formula	symmetry	case	theory	min. optical phonon freq. at Γ (imag. as negative) [cm^-1]
GeI₄Si₃Te₄	#1	-0.75% (010) biaxial strain	PET-OMat-S+D3(BJ) (machine-learned potential)	33.52